DFT results

SnPbGe₂Se₃S (Cm) was studied in rVV10, where its volumetric mass density equals 5.807 g/cm³, its avg. NN distance rNN equals 2.640 Å, its unit cell dimension a equals 9.068 Å, its unit cell dimension b equals 8.146 Å, its lattice parameter c equals 12.31 Å and its conventional-cell β equals 111.4 °.
Ca at the Cd position in Sr₃CdF₈ (Pm3̄m) (1 in every 4 substituted) was studied in PBE+D3(BJ) (remark: doubtful: it includes the strain energy of another functional's geometry), where its ΔE_sub equals -5.53 eV.